Computed values

Crystal	Symmetry	Case	Method	Remark	Result
NiYMg2	No. 63	(0 1 0) surface plane, 9.9 Å thin film	r²SCAN	-	density of states within about 0.2 eV of the Fermi energy 0.594 states/eV per atom
TiWNb2O8	No. 65	(0 1 0) surface plane, 3.4 Å thin film	r2SCAN+rVV10	-	density of states within about 0.2 eV of the Fermi energy 0.740 states/eV per atom
MgBa5	No. 12	(1 0 0) surface plane, 6.8 Å thin film	r²SCAN	-	density of states within about 0.2 eV of the Fermi energy 1.928 states/eV per atom
AlAg7	No. 139	(1 0 0) surface plane, 4.0 Å thin film	LDA	-	density of states within about 0.2 eV of the Fermi energy 0.334 states/eV per atom
La2Sb	No. 62	(0 1 0) surface plane, 10.1 Å thin film	r²SCAN	-	density of states within about 0.2 eV of the Fermi energy 1.214 states/eV per atom
Ni3Pt	No. 139	(1 0 0) surface plane, 9.0 Å thin film	HSE06	doubtful: the cells may be in different spin or electronic states, so their differences needn't come from the stated change	density of states within about 0.2 eV of the Fermi energy 0.234 states/eV per atom; degree of spin polarisation around EF -8.49 %; max. atomic spin moment ms 1.273 μB
ordered Ga0.7Al0.3	No. 12	(1 0 0) surface plane, 22.2 Å thin film	PBEsol	doubtful	density of states within about 0.2 eV of the Fermi energy 0.360 states/eV per atom
B19 AuTi martensite	-	(1 0 0) surface plane, 4.6 Å thin film	r²SCAN	-	density of states within about 0.2 eV of the Fermi energy 0.962 states/eV per atom; degree of spin polarisation around EF 42.85 %; max. atomic spin moment ms 1.326 μB